Simulation summary

PBEsol (partly with r2SCAN force constants) + T-matrix and Boltzmann transport gives F at the N position in cubic boron nitride (defect charge +2, concentration 1e20 cm⁻³, carrier-phonon scattering not included) (remark: the same calculation in r2SCAN missed its lab check on dopants that give free carriers) a lattice thermal conductivity at 300 K with defect scattering from the mass difference only of 814 W/(m·K).